When TlCd3TiTa3O14 in R-3m is calculated with DD-RSH-CAM with spin-orbit coupling, the calculated bandgap is 3.42 eV.
When cesium dititanate in C2/m is calculated with r2SCAN+U+rVV10, the calculated bandgap is 4.12 eV.
When Nd9Pt26B10 in I4/mmm is calculated with r2SCAN, the modulus of elasticity in shear is 62 GPa and the modulus of elasticity is 166 GPa.
We ran a fit to the RPA's screening (on r2SCAN's bands) on SrPbSeS in P4/mmm and found that its inverse screening length is 1.18 Å⁻¹.
When a neutral O vacancy in Rb3IrO5 in Cmcm is calculated with r2SCAN, the change in total cell magnetization due to one vacancy is 0.00 μB.
When a (001)-oriented surface of K2MgAu9 in Pmm2 is calculated with RPBE (remark: on the KAu side of (001), next to Au and K), the dissociation barrier of adsorbed O2 (RPBE) is 0.32 eV, the DFT-RPBE transition state energy for dissociative chemisorption of O2 is -0.50 eV and the RPBE dissociative adsorption energy of O2 (adjacent fragments) is -1.75 eV.
We ran r2SCAN+U on the (11-1) surface of NiWO4 in P2/c and found that its surface formation energy is 0.92 J/m².
We ran r2SCAN+rVV10 on Ga2VO4(AsO4) in P3221 and found that its modulus of elasticity in shear is 19 GPa and its modulus of elasticity is 47 GPa.
We ran r2SCAN on Ba2ZrWO6 in Fm-3m and found that its calculated bandgap is 0.00 eV.
We ran r2SCAN on Sc2Zr2Tl4C3 in P-3m1 and found that its mean atomic volume is 19.6 Å³ per atom.
When Ni15Zn12Al2As2 in R-3m is calculated with r2SCAN, the total DOS at the Fermi energy is 0.439 per eV per atom.
We ran r2SCAN on Zr32N43 in Cm and found that its total magnetic moment per atom is 0.00 μ_B/atom.